Computed values

When monoclinic Rb₂Hf₂O₅ (space group C2/m, monoclinic) is calculated with HSE06, the theoretical bandgap energy is 5.13 eV.
We ran the RPA on formation and cohesion (on PBEsol's orbitals) on Ni2GaAl (space group Fm-3m) and found that its E_f (RPA) is -0.49 eV atom⁻¹.
When monoclinic AgAlP₂Se₆ (space group C2, monoclinic) is calculated with r2SCAN+D4, the V/N is 23.7 Å³/atom.
We ran r2SCAN on CaIr3B2 (space group P6/mmm) and found that its theoretical bandgap energy is 0.00 eV.
We ran r2SCAN+U on cubic Cs₂TlVF₆ (space group Fm-3m, cubic) and found that its highest magnetic moment on any atom is 1.54 μ_B, its magnetic polarization J is 0.12 T and its energy change from FM to the most stable non-FM ordering is 0.0 meV per magnetic atom.
We ran r2SCAN+U+rVV10 on AlMoSCl4 (space group C2/c) and found that its heat of formation is -1.18 eV atom⁻¹.
When trigonal Cs₃KFeSe₃ (space group P31c, trigonal) is calculated with HSE06, the theoretical bandgap energy is 3.01 eV.
When cubic TlBa₂NbO₆ (space group Fm-3m, cubic) (start: r²SCAN) is calculated with G₀W₀@r2SCAN, the lowest direct r2SCAN+G0W0 bandgap is 4.16 eV and the E_g,dir − E_g (G0W0 on r2SCAN) is 0.22 eV.
We ran r2SCAN+rVV10 on tetragonal NH₄MnF₃ (space group P-4m2, tetragonal) and found that its heat of formation is -1.63 eV atom⁻¹.
We ran r2SCAN on Si4P3H7 (space group R3) and found that its magnetization M is 0.00 μB/atom.
We ran r2SCAN+U on monoclinic NiCoF₆ (space group C2/c, monoclinic) and found that its magnetization M is 0.38 μB/atom.
When hexagonal CaMg₂GaN₃ (space group P6₃mc, hexagonal) is calculated with r2SCAN, the ρ is 3.77 g/cm³, the E_hull (compound itself excluded from the hull) is 25 meV atom⁻¹ and the crystal binding energy relative to isolated atoms is 4.12 eV atom⁻¹.
When cubic perovskite rubidium magnesium trifluoride is calculated with PBEsol's harmonic phonons, the zero-point correction to E_g excluding lattice expansion is -660 meV and the band gap renormalization at 300 K (fixed lattice) is -874 meV.
When monoclinic KOs₂O₆ (space group C2/m, monoclinic) is calculated with PBE, the magnetization M is 0.00 μB/atom.
We ran r2SCAN on trigonal Rb₂In₄O₇ (space group P-31m, trigonal) and found that its V/N is 15.7 Å³/atom.
When orthorhombic manganous oxide (space group Cmc2₁, orthorhombic) is calculated with r2SCAN+U, the ρ is 4.45 g/cm³ and the E_hull (compound itself excluded from the hull) is -59 meV atom⁻¹. In the lab, MnO (Fm-3m) shows a density of 5.39 g/cm³ (single crystal, 298 K).
We ran r2SCAN+U, with Eu²⁺ and U = 5 eV on rock salt europium sulphide and found that its lowest empty 4f level in r2SCAN+U is 11.2 eV and its position of the highest occupied 4f level (r2SCAN+U) is 1.0 eV.
We ran r2SCAN+U+rVV10 on rhombohedral Mn₂(SeO₃)(SeO₄) (space group R3, rhombohedral) and found that its highest magnetic moment on any atom is 4.16 μ_B, its magnetic polarization J is 0.00 T and its energy change from FM to the most stable non-FM ordering is -70 meV per magnetic atom.
We ran PBE0 on BaCa(CO3)2 (space group P321) and found that its magnetization M is 0.00 μB/atom.
We ran r2SCAN+rVV10 on trigonal Tl₆PbI₁₀ (space group P-31c, trigonal) and found that its V/N is 37.8 Å³/atom.
When rhombohedral palladium(III) chloride (space group R-3c, rhombohedral) is calculated with r2SCAN+rVV10, the heat of formation is -0.60 eV atom⁻¹.
We ran PBE on delafossite EuCuO₂ and found that its theoretical bandgap energy is 0.00 eV.
When orthorhombic TiAlSi (space group Cmcm, orthorhombic) is calculated with r2SCAN, the ρ is 3.83 g/cm³, the E_hull (compound itself excluded from the hull) is 55 meV atom⁻¹, the crystal binding energy relative to isolated atoms is 4.82 eV atom⁻¹ and the D(E_F) is 0.37 per eV per atom.
When Li2La2V3O10 (space group I4/mmm) is calculated with r2SCAN+U, the V/N is 10.9 Å³/atom.
When trigonal copper germanium selenide (space group P3, trigonal) is calculated with r2SCAN, the magnetization M is 0.00 μB/atom.
We ran HSE06 on orthorhombic KTiF₄ (space group Cmcm, orthorhombic) and found that its theoretical direct band gap is 3.45 eV.
We ran r2SCAN on tetragonal Sr₂Cu₃O₄Cl₂ (space group I4/mmm, tetragonal) and found that its ρ is 4.39 g/cm³, its E_hull (compound itself excluded from the hull) is 20 meV atom⁻¹ and its crystal binding energy relative to isolated atoms is 4.43 eV atom⁻¹.
When orthorhombic Cs₃SrInPb₃ (space group Cmc2₁, orthorhombic) is calculated with r2SCAN, the magnetization M is 0.00 μB/atom.
We ran PBE on tetragonal Rb₂NaMnF₆ (space group I4/mmm, tetragonal) and found that its theoretical bandgap energy is 0.69 eV.
We ran r2SCAN+rVV10 on RhI2Cl (space group C2/m) and found that its magnetization M is 0.00 μB/atom.
We ran r2SCAN on Ti3ZnC2 (space group P63/mmc) and found that its shear modulus G is 100 GPa and its Young's modulus E is 246 GPa.
When tetragonal Sc₂Ir₅GaB₂ (space group P4/mbm, tetragonal) is calculated with r2SCAN, the ρ is 14.24 g/cm³, the E_hull (compound itself excluded from the hull) is -88 meV atom⁻¹, the crystal binding energy relative to isolated atoms is 6.80 eV atom⁻¹ and the D(E_F) is 0.11 per eV per atom.